Ca5Zn4Al in P4/mmm / r2SCAN / CIELAB lightness 78 / a* (CIELAB colour) -2 / color parameter b* -6 / colour coordinate C* (CIELAB) 6
Hf6N in P-31m / r2SCAN / CIELAB lightness 78 / a* (CIELAB colour) -3 / color parameter b* 0.00 / colour coordinate C* (CIELAB) 3
Ca3CrN3 in P63/m / r2SCAN / CIELAB lightness 62 / a* (CIELAB colour) -6 / color parameter b* 12 / colour coordinate C* (CIELAB) 13
Ga6Ge5 in R-3c / r2SCAN / CIELAB lightness 84 / a* (CIELAB colour) 2 / color parameter b* -1 / colour coordinate C* (CIELAB) 2
Sr2Cu4SnGe3 in P-4m2 / r2SCAN / CIELAB lightness 75 / a* (CIELAB colour) 7 / color parameter b* 21 / colour coordinate C* (CIELAB) 22
TaNi2Zn in Fm-3m / r2SCAN / CIELAB lightness 76 / a* (CIELAB colour) -3 / color parameter b* 2 / colour coordinate C* (CIELAB) 4
Hf4NiZn in P4/mcc / r2SCAN / CIELAB lightness 80 / a* (CIELAB colour) -1 / color parameter b* 10 / colour coordinate C* (CIELAB) 10
Au5Zn3 in Immm / r2SCAN / CIELAB lightness 88 / a* (CIELAB colour) 1 / color parameter b* 10 / colour coordinate C* (CIELAB) 10
SrAu5In2 in Immm / r2SCAN / CIELAB lightness 87 / a* (CIELAB colour) -2 / color parameter b* 2 / colour coordinate C* (CIELAB) 3
Ti3AuC in P21/m / r2SCAN / CIELAB lightness 76 / a* (CIELAB colour) 0.00 / color parameter b* 3 / colour coordinate C* (CIELAB) 3
Pt5Sn in R32 / r2SCAN / CIELAB lightness 82 / a* (CIELAB colour) 1 / color parameter b* 6 / colour coordinate C* (CIELAB) 6
Ni2Zn3Si in Fd-3m / r2SCAN / CIELAB lightness 81 / a* (CIELAB colour) -1 / color parameter b* 2 / colour coordinate C* (CIELAB) 2